Ni3Pt (Pnma) by r2SCAN -> computed band gap with spin-orbit coupling 0.00 eV
YAgAu2 (Pmmn) by r2SCAN -> computed band gap with spin-orbit coupling 0.00 eV
La4SnSb2Te (I-4m2) by HSE06 -> computed band gap with spin-orbit coupling 0.00 eV
La2RuOsP2O2 (P-4m2) by r2SCAN -> computed band gap with spin-orbit coupling 0.00 eV
La3IrGa3Sn2 (P-62m) by r2SCAN -> computed band gap with spin-orbit coupling 0.00 eV
Ta2Nb9 (C2/m) by r2SCAN -> computed band gap with spin-orbit coupling 0.00 eV
Na3Cr2VTe6 (C2/m) by r2SCAN+rVV10 -> computed band gap with spin-orbit coupling 0.00 eV
Ir2PdAl8 (Immm) by r2SCAN -> computed band gap with spin-orbit coupling 0.00 eV
TiZnSb (P4/nmm) by r2SCAN -> computed band gap with spin-orbit coupling 0.00 eV
HfZrAsP (P63mc) by r2SCAN -> computed band gap with spin-orbit coupling 0.00 eV
YMgPt2 (P4/mmm) by r2SCAN -> computed band gap with spin-orbit coupling 0.00 eV
Cs2Cu2VTe4 (C222) by r2SCAN+rVV10 -> computed band gap with spin-orbit coupling 0.00 eV
HfTiCAs (P-3m1) by r2SCAN -> computed band gap with spin-orbit coupling 0.00 eV
CaLa2YIr (P4/mmm) by r2SCAN -> computed band gap with spin-orbit coupling 0.00 eV
TaCoSi (Pnma) by HSE06 -> computed band gap with spin-orbit coupling 0.00 eV
Co4NiPt3 (Immm) by r2SCAN -> computed band gap with spin-orbit coupling 0.00 eV